We ran optB88-vdW//r2SCAN+rVV10 on an inhibitor layer of bis(dimethylamino)dimethylsilane (bound by SiMe2(NMe2)2 → SiC6H17N2* + ½ H2) on Cu(111) (clean surface) (1.48 nm² supercell) (remark: r2SCAN+rVV10 missed its lab check on layers' densities and losses; the full layer is unfavourable at 200 °C and 100 Pa; this layer may not form) and found that its reaction energy per newly adsorbed molecule as the surface density rises from 1.3 to 2 molecules/nm² is 0.14 eV and its reaction energy per newly adsorbed molecule as the surface density rises from 2 to 2.7 molecules/nm² is -0.50 eV.
When S on O's site in InGaZnO4 [P2/m] (with its cations ordered, on the O site with 2 Ga + 2 Zn neighbours at a mean 2.03 Å, net spin 0 μB at charge +2 and 1 μB at charge +1, in a metastable form at charge +2) is calculated with r2SCAN (remark: one charge is never the lowest (negative U); one charge would lose its carrier to a band; from an extrapolated curve; such values missed their lab check), the relaxation energy in charge state +2, from the equilibrium geometry of charge state +1 is 0.76 eV and the relaxation energy in charge state +1, from the equilibrium geometry of charge state +2 is 3.07 eV.
When a Ga atom (bonded to 5 O at 1.90 to 2.00 Å) in amorphous In-Ga-O with In:Ga = 1:2 (no defects, quench #2) is calculated with r2SCAN (remark: such values missed their lab check; a learned potential made the glass; the sign means little, as η is near 1), the ⁷¹Ga quadrupolar coupling constant C_Q is -16.0 MHz and the asymmetry η_Q of the quadrupole coupling tensor is 0.97.
We ran transition-state theory on r2SCAN+rVV10 on butanal adsorbed on pristine (100) surface of TiN (1.16 nm² supercell) (remark: not checked against measurements) and found that its molecular desorption activation energy from the local Arrhenius slope at 250 °C is 1.53 eV, its log10 of the attempt frequency for molecular desorption in s⁻¹ at 250 °C is 18.6, its common logarithm of k_des in s⁻¹ for the molecularly adsorbed species leaving intact at 150 °C is 0.4, its common logarithm of k_des in s⁻¹ for the molecularly adsorbed species leaving intact at 250 °C is 3.9, its common logarithm of k_des in s⁻¹ for the molecularly adsorbed species leaving intact at 350 °C is 6.2 and its common logarithm of k_des in s⁻¹ for the molecularly adsorbed species leaving intact at 450 °C is 7.9.
We ran a collision-limit estimate on ωB97M(2)//PBE0-D3(BJ) on the gas-phase reaction [GaH2(NEt2)]2 → 2 GaH2(NEt2) (remark: not checked against measurements) and found that its common logarithm of an upper bound on the high-pressure-limit rate constant in s⁻¹ at 200 °C is -0.7, its common logarithm of an upper bound on the high-pressure-limit rate constant in s⁻¹ at 300 °C is 3.0 and its common logarithm of an upper bound on the high-pressure-limit rate constant in s⁻¹ at 400 °C is 5.6.
We ran RPBE on rescaled r2SCAN geometries on a freestanding 0.63-nm-thick (110)-oriented thin film of ruthenium monoaluminide [Pm-3m] (3 layers of atoms, upper face decorated with ordered oxygen adatoms (7.9 nm⁻²), J ∥ [1-10], T = 300 K) (remark: not checked against measurements; functionals differ widely on its moments) and found that its width-normalised Sharvin conductance G_Sh/W is 6.70 G₀/nm, its ballistic conductance per unit cross-sectional area is 0.811 ×10¹⁵ S/m², its ballistic G/A as a fraction of the bulk value is 0.611, its conductivity ratio σ/σ_bulk assuming equal, constant relaxation times is 0.347 and its ballistic conductance normalized to the clean-film value in the same crystallographic direction is 0.927.
We ran HSE06 on interstitial H near the interface of nitrided SiO2 on 4H-SiC(11-20) (3.8 Å into the 4H-SiC from interface 2, bonded to 1 C + 1 Si at charge +1, bonded to 3 Si at charge -1) (remark: one site in one model; this method missed its lab check) and found that its effective Hubbard correlation energy U of the defect at charge 0 is -1.28 eV.
When a freestanding 0.47-nm-diameter nanowire oriented along the [010] direction of rhodium monosilicide [Pnma] (4 atoms/cell, cell formula Rh2Si2, 300 K, I ∥ wire axis) is calculated with PBEsol on rescaled r2SCAN geometries (remark: not checked against measurements; very sensitive to the Fermi level), the ballistic conductance G_b is 1.86 G₀, the ballistic conductance per unit cross-sectional area is 0.820 ×10¹⁵ S/m², the ballistic G/A as a fraction of the bulk value is 2.15 and the conductivity ratio σ/σ_bulk assuming equal, constant relaxation times is 2.11.